Calculated properties

[PBEsol] Mg_2 on low-temperature (α) cristobalite SiO2(101), 4.9 F·nm⁻², lowest total energy among the structures sampled, no cluster-surface reaction (remark: the same calculation in r2SCAN+rVV10 missed its lab check): binding energy per atom relative to isolated adatoms (positive = bound) = 0.08 eV, energy cost of splitting off one atom as an isolated adatom = 0.15 eV, E/atom above the bulk metal = 1.59 eV, cohesive energy per atom of the adsorbed cluster, including its bonding to the surface, vs. free atoms (positive = bound) = 0.13 eV
[HSE06 on r2SCAN geometries] amorphous Ga2O3, Ga atom (neighbours O at 1.85, 1.85 and 1.95 Å; H at 1.59 Å; nearest metal Ga at 3.09 Å; 1.59 Å from the defect) at an O vacancy holding two H (charge 0; as two H on metals; the missing O was bonded to 3 Ga; nearest metals Ga at 1.9 Å, Ga at 2.2 Å, Ga at 2.6 Å, Ga at 2.7 Å and Ga at 2.9 Å) (remark: such values missed their lab check; a learned potential made the glass): ⁷¹Ga quadrupole coupling constant (C_Q) = -27.4 MHz, η_Q = 0.78
[HSE06] 4H-SiC (P6_3mc), interstitial F atom adjacent to a missing Si atom (F(i)–V(Si)), lowest-energy structure taken separately for each charge (remark: not checked against measurements): P_min (q = -2, E_F at VBM), lowest principal value of the elastic dipole tensor P_ij (P > 0 for expansion) = 8.1 eV, middle eigenvalue of the elastic dipole tensor, charge state -2, E_F at the valence band maximum (positive for lattice expansion) = 10.7 eV, elastic dipole tensor, max. principal value (q = -2, E_F at VBM, > 0 for expansion) = 20.1 eV
[rev-vdW-DF2//r2SCAN+rVV10] BCl3/SrO-terminated tetragonal SrTiO3(001) (clean), molecular adsorption, coverage 0.83 nm⁻² (remark: not checked against measurements; the real surface's reconstruction is left out): energy of adsorption, negative when adsorption is favorable = -3.86 eV
[r2SCAN+rVV10] initially bare Si(100), with buckled dimers (p(2×2)), after adsorbing 3.4 I per nm², 1.18 nm² cell (remark: from a provisional projection): ⟨ICOHP⟩ of I–Si bonds, added I bound to 1 Si = -5.49 eV, mean ICOBI per I–Si bond, added I with 1 Si neighbours = 0.96
[HSE06 on r2SCAN+rVV10 geometries] antipolar orthorhombic (Pbca) ZrO2 with Sc on 6.25% of the cation sites and Cl on 3.12% of the anion sites, stress-free, one quasi-random Zr30Sc2O62Cl2 cell (remark: not checked against measurements): energy referenced to the polar Pca21 structure = -10.9 meV per formula unit
[HSE06-D3(BJ)//r2SCAN+rVV10] fluorinated (10-10)-oriented wurtzite ZnO, fluorine areal density 11.9×10¹⁴ cm⁻², ligand transfer F* + TiBr4 → Br* + TiFBr3, which hands Br to a top Zn atom (originally bonded to 4 F and 1 O), 1.34 nm² supercell (remark: not checked against measurements; a ligand has nearly transferred in the adsorbed state; the surface is metastable, as it has a lower form): E_ads of the reactant prior to reaction (more negative = stronger binding) = -1.78 eV
[B2GP-PLYP-D3(BJ)//ωB97X-D3(BJ)] gas-phase dissociative ionization e⁻ + GeH3(SMe) → GeH3 + SMe⁺ (rearranged) + 2 e⁻ (remark: not checked against measurements): thermodynamic threshold (T = 0 K) = 11.05 eV
[DD-PBE0 on HSE06 geometries] hexagonal La2O3 (P-3m1), Ge on La's site next to Ge on La's site, charge +1, spin 1/2, about C1 symmetry, nucleus: Ge with 3 O at 1.80 to 1.87 Å, part of the defect and with the most spin (remark: this charge is never the stable one; the isotropic part lacks core polarization): a_iso(⁷³Ge) = -613 MHz, anisotropic ⁷³Ge hyperfine coupling constant b (A∥ = a + 2b) = -19.1 MHz
[PBEsol] polar orthorhombic (Pca21) HfO2 with Al on 6.25% of the cation sites and Nb on 6.25% of the cation sites, clamped to the polar phase's (001) plane at 0% biaxial strain, in its own lowest orientation, one quasi-random Hf28Al2Nb2O64 cell (remark: not checked against measurements): relative energy (polar Pca2_1 film = 0) = 0.0 meV per formula unit
[HSE06] Hf1 O4 Zr1 (Pc), O-site F adjacent to O-site F (FO–FO), polar orthorhombic phase, Hf and Zr in alternate (001) planes, charge +1, spin 1/2, on the O site with 1 Hf and 2 Zr at a mean 2.11 Å and the O site with 2 Hf and 1 Zr at a mean 2.11 Å, about C1 symmetry, nucleus: O with 2 Hf at 2.02 to 2.15 Å and 1 Zr at 2.14 Å, 3.52 Å from the atom with the most spin (remark: this charge is never the stable one): a_iso(¹⁷O) = -16.9 MHz, anisotropic part b of the ¹⁷O hyperfine interaction (A∥ = a_iso + 2b) = -2.40 MHz, ¹⁷O quadrupolar coupling constant C_Q = 1.80 MHz, quadrupolar asymmetry parameter η_Q = 0.41, ∫(ρ↑ − ρ↓) dV over the atom's Voronoi cell = 0.040 electrons, l = 0 projected spin population in the atom's PAW sphere = 0.002 electrons
[transition-state theory with Eckart tunneling on ωB97M-V//ωB97X-D3(BJ)] the gas-phase oxidative addition Ir(hfac)(CO) + CH4 → IrH(hfac)(CH3)(CO), hfac: hexafluoroacetylacetonate (remark: this method missed its lab check on rates; in ωB97M-V at 300 °C it's limited by collisions, so only an upper bound; overstated, as the saddle lies below the reactants; may be far slower at low pressure): log10 rate constant (cm3 molecule-1 s-1, 100 °C, high-P limit) = -9.3, log10 rate constant (cm3 molecule-1 s-1, 200 °C, high-P limit) = -9.2, log10 rate constant (cm3 molecule-1 s-1, 300 °C, high-P limit) = -9.2, log10 rate constant (cm3 molecule-1 s-1, 400 °C, high-P limit) = -9.1
[r2SCAN on HSE06 geometries] ferroelectric orthorhombic HfO2, Hf-site Zr adjacent to Hf-site Ti (ZrHf–TiHf), charge -2, spin 1, about C1 symmetry, nucleus: Hf with 7 O at 2.06 to 2.23 Å, 3.38 Å from the atom with the most spin (remark: hardly checked against measurements for such a metal; the electron may be partly the host's own; the isotropic part lacks core polarization): ¹⁷⁷Hf Fermi contact hyperfine interaction = 2.73 MHz, dipolar ¹⁷⁷Hf hyperfine coupling constant T (A∥ = a_iso + 2T) = -0.17 MHz
[rev-vdW-DF2] HCl(ads) on Cl-precovered Ru(0001) with an Cl areal density of 5.9 × 10^14 cm⁻², supercell area of 1.02 nm²: Bader net charge Q_ads = 0.05 e, work function shift upon adsorption = -0.17 eV, highest adsorbate normal-mode frequency (harmonic approximation) = 2294 cm⁻¹
[ωB97X-D3(BJ)] bimolecular gas-phase exchange MoO2Br2 + SiCl(CH3)3 → MoO2BrCl + SiBr(CH3)3: d(Mo-Br) for the reacting bond of reactant 1 = 2.38 Å, Mayer bond index for the Mo-Br bond that reacts in the first reactant = 1.03, q(Mo) (Hirshfeld, reactant 1) = 0.83 e, reacting Si-Cl bond distance in reactant 2 = 2.08 Å, Mayer bond index for the Si-Cl bond that reacts in the second reactant = 1.09, Hirshfeld atomic charge q(Si) in the second reactant = 0.39 e
[r2SCAN with HSE06 band edges] Aurivillius-phase SrBi2Ta2O9 (Cmc2_1), interstitial N atom (N(i)), dopant-favourable growth limit, μ_N − μ_N(elemental) = -1.03 eV (remark: a lower state may be missing; not checked against measurements): charge-state +4 formation energy (E_F at the VB maximum) = -2.91 eV, charge-state +3 formation energy (E_F at the VB maximum) = -1.95 eV, charge-state +2 formation energy (E_F at the VB maximum) = 0.34 eV, charge-state +1 formation energy (E_F at the VB maximum) = 2.39 eV, charge-state 0 formation energy (E_F at the VB maximum) = 4.18 eV, charge-state -1 formation energy (E_F at the VB maximum) = 6.40 eV
[rev-vdW-DF2] NH2 adsorbed on the Mo(110) surface with 1.7 preadsorbed acetylacetonate ligands per nm², 1.75 nm² cell, acac: acetylacetonate (remark: this method missed its lab check on clean surfaces; the search may have missed a lower arrangement of the layer): formation energy referenced to gas-phase NH3 and H2 = -1.22 eV
[G0W0@ωB97X-D3(BJ)//ωB97X-D3(BJ)] gaseous HfCp(NH2)2, name: diamido(cyclopentadienyl)hafnium (remark: not checked against measurements): ionisation energy of occupied level 13, counted from the highest, degenerate levels grouped = 25.1 eV, ionisation energy of occupied level 14, counted from the highest, degenerate levels grouped = 26.9 eV, ionisation energy of occupied level 15, counted from the highest, degenerate levels grouped = 39.0 eV, ionisation energy of occupied level 16, counted from the highest, degenerate levels grouped = 39.4 eV
[LAK on r2SCAN geometries] GaN (P63mc) with Hg on 6.25% of the Ga sites (2.7×10²¹ cm⁻³), periodic array of neutral dopants, at the undoped r2SCAN lattice, no spin-orbit coupling (remark: not checked against measurements; the valence band edge is ill-defined): theoretical mean energy of the second-lowest minority-spin impurity band in the gap above the valence band edge = 0.66 eV, theoretical band bottom of the second-lowest minority spin impurity band in the band gap above the valence band maximum = 0.30 eV, theoretical top of the second-lowest minority-spin impurity band in the gap above the valence band edge = 0.91 eV, filling fraction of the second-lowest in-gap impurity band in the minority-spin channel = 15 %, on-site Hg weight of the second-lowest spin-minority impurity band within the band gap = 20 %, projection of the second-lowest minority-spin in-gap impurity band onto the atoms adjacent to Hg = 63 %
[r2SCAN+rVV10] H-terminated Si0.5Ge0.5(100)-(2×1) (one H per dimer atom), C atom (in C2H6In; bonded to 3 H and In; one of 2 alike) of the adsorbed product of the step Si-H* + InMe3 → Si-InMe2* + CH4, 0.82 nm⁻² coverage (remark: one random arrangement of the alloy; the product may have lower forms): C-H bond distance = 1.09 Å, C-In bond distance = 2.17 Å, z coordinate relative to the highest non-hydrogen atom of the slab without adsorbate = 2.7 Å
[RPBE//rev-vdW-DF2] cyclo[CH2CH2CHCHCH] adsorbed on Ir(100) (remark: the same calculation in rev-vdW-DF2 missed its lab check): formation energy referenced to gas-phase CH4 and H2 = 5.09 eV
[LAK on r2SCAN geometries] amorphous indium zinc oxide with an atomic In:Zn ratio of 2:1, Zn atom (bonded to 4 O; 3.94 Å from the defect) at an O vacancy with one H 3.8 Å away (charge -1; as H on metal; the missing O was bonded to 3 In and 1 Zn; the metals nearest to the vacant site are Zn at 1.8 Å, In at 1.8 Å, In at 2.2 Å, Zn at 2.9 Å and In at 3.2 Å) (remark: such values missed their lab check; a learned potential made the glass; it may ionize in a larger cell; metals trap two of the electrons, and in HSE06 such forms are almost never as stable as charge +1): C_Q(⁶⁷Zn) = -15.6 MHz
[r2SCAN+rVV10] a shorted capacitor of polar (Pca21) Hf0.5Zr0.5O2 (001) between N-ended TiN(111) electrodes, 8 cation planes thick, ordered alloy, rock-salt TiN strained to fit the film, abrupt single-domain model, polarization counted from cubic fluorite, with 1/2 O added and 1/2 H added for each outermost cation at its top interface, polarized away from the top interface, planes counted from the interface that the polarization points away from (remark: not checked against measurements; an electrode reconstructed): mean Bader charge per cation in cation plane 1 = 2.66 e, mean Bader charge per cation in cation plane 2 = 2.66 e, mean Bader charge per cation in cation plane 3 = 2.67 e, mean Bader charge per cation in cation plane 4 = 2.67 e, mean Bader charge per cation in cation plane 5 = 2.67 e, mean Bader charge per cation in cation plane 6 = 2.67 e
[r2SCAN] O_i near the SiO2/4H-SiC(1-100) interface, depth 0.0 Å on the 4H-SiC side of interface 2, 1-C/1-Si bonded at q = +1, 2-fold Si bonded at q = -2 (remark: one site in one model; shallow levels aren't counted; the defect moves or rebonds away from this site): favoured charge state with the Fermi energy at the 4H-SiC VBM = 0.00 e, equilibrium defect charge with E_F aligned to the bottom of the conduction band of 4H-SiC = -2 e
[LAK with a full core hole on r2SCAN geometries] amorphous indium zinc oxide with an atomic In:Zn ratio of 1:3, hydroxyl's O at interstitial H (charge +1) (remark: such values missed their lab check; a learned potential made the glass; some sites include a lasting rearrangement of the glass): shift in the centre of gravity of the O K-edge absorption with respect to the same atom in the absence of the defect, mean across the 8 sites with 1 In and 2 Zn bonded neighbours = 0.90 eV, shift of the O K-edge absorption centroid relative to the same atom without the defect, mean over the 12 sites bonded to 3 Zn = 0.94 eV
[PBEsol] amorphous InGaZnO4 with 6.9 OH per nm², band of the O-H stretch of hydrogen-bonded OH bonded to Ga and In (the lower in wavenumber of 2 such; one mode per cell) at the reacting site before the step O-H* + O-SiH2(NEt2)* → (O)2SiH2* + HNEt2 (earlier: SiH2(NEt2)2 binds at O-H and loses NEt2 as HNEt2), 1.2 nm² cell (remark: not checked against measurements; one small patch, and a learned potential made the glass; rough, from few k-points): IR intensity per cell summed over both in-plane directions = 1000 km/mol
[BEEF-vdW on rescaled rev-vdW-DF2 geometries] interstitial oxygen just below the aluminum-terminated (100) surface of NiAl, areal oxygen concentration 1.5 nm⁻², lowest-energy configuration with the atom 2.15–4.3 Å below the surface (remark: the same calculation in rev-vdW-DF2 missed its lab check on pure metals): energy with respect to surface-adsorbed O = 3.31 eV
[r2SCAN] Si2 Ta1 (P6_222), C40-type structure, fully relaxed shear deformation in the (11-20)[0001] system: change in volume when sheared to 1.4% strain = 0.0 %, change in volume when sheared to 3.5% strain = 0.0 %, change in volume when sheared to 7% strain = 0.2 %, change in volume when sheared to 10.5% strain = 0.4 %, change in volume when sheared to 14% strain = 0.8 %, change in volume when sheared to 17.5% strain = 1.3 %
[harmonic transition-state theory on r2SCAN+rVV10//rev-vdW-DF2] SiH3SiH2* decomposition to SiH3* and SiH2* over the Si-terminated (210) facet of HfSi (lattice parameters ordered b < c < a) (remark: the same calculation in rev-vdW-DF2 missed its lab check on barriers): log10 of the backward rate constant in site⁻¹ s⁻¹ at 300 °C and unit coverages = 7.1
[r2SCAN-D4//ωB97X-D3(BJ)] the gas-phase oxidative addition RhH(CO)3 + HBr → RhH2Br(CO)3 (remark: the same calculation in ωB97M-V missed its lab check on activation energies): activation enthalpy at 298 K relative to the separated reactants on the singlet surface = -4.4 kJ mol⁻¹
[r2SCAN on HSE06 geometries] cassiterite (SnO2), Sn-site Al adjacent to Sn-site Al (AlSn–AlSn), charge state 0, total spin 1, approximate point group C1: spin population summed over all Al atoms = -0.02 electrons, spin population summed over all O atoms = 2.06 electrons, spin population summed over all Sn atoms = -0.03 electrons
[r2SCAN] interphase-boundary diffusion of Re along coincidence-matched Mo(110)/β-Si3N4(0001), periodic interface cell with 15:2 surface cells, 19.5° between the lattices, Si3N4 strain 3.6% × 1.5% (remark: this method missed its lab check; an idealized interface): migration energy of the Re–vacancy pair on Mo sites along [-111] = 3.15 eV, migration energy of the Re–vacancy pair on Mo sites along [1-12] = 3.15 eV, Re interstitial(cy) migration barrier along [-111] = 4.98 eV, Re interstitial(cy) migration barrier along [1-12] = 4.58 eV